{"compound": "ScLuO3", "space_group": "R-3c, #167", "system": "on the lattice of YLuO3", "method": "DFT (PBEsol)", "hole effective mass (harmonic mean over directions) [m_e]": 0.795}
{"compound": "AgGaSO", "space_group": "Pc, #7", "system": "P1 order with 50% unlike pairs", "method": "r2SCAN meta-GGA", "hole effective mass (harmonic mean over directions) [m_e]": 1.709, "median optical transition energy [eV]": 6.237, "energy relative to the I212121 ordering [meV/atom]": 16.61}
{"compound": "CsKTeSe", "space_group": "P3m1", "system": "+2.4% uniaxial strain along [11-20], other dimensions held", "method": "DFT-LDA", "remark": "doubtful", "hole effective mass (harmonic mean over directions) [m_e]": 1.289}
{"compound": "ordered Sr2Zn0.5Cd0.5Pb2OS6", "space_group": "P-4, #81", "method": "DFT (PBEsol)", "remark": "doubtful", "hole effective mass (harmonic mean over directions) [m_e]": 0.349}
{"compound": "In4SnS4", "space_group": "Pa-3, #205", "system": "on the lattice of In4SnSe4", "method": "BEEF-vdW", "hole effective mass (harmonic mean over directions) [m_e]": 0.493}
{"compound": "anti-B-sesquioxide-type Mg3N2", "space_group": "C2/m", "method": "SOGGA11", "remark": "doubtful", "hole effective mass (harmonic mean over directions) [m_e]": 1.222}
{"compound": "ordered CsLaTe0.5Se1.5", "space_group": "P3m1, #156", "system": "+2% biaxial strain in the (11-20) plane", "method": "r2SCAN meta-GGA", "hole effective mass (harmonic mean over directions) [m_e]": 0.769, "energy difference ΔE with respect to the unstrained lattice [meV/atom]": 5.392, "direction-averaged in-plane stress σip (positive for tension) [GPa]": 1.151}
{"compound": "C2H6N10O2", "space_group": "P-1, #2", "system": "-2% biaxial strain in the (001) plane", "method": "rVV10", "remark": "doubtful", "hole effective mass (harmonic mean over directions) [m_e]": 3.385}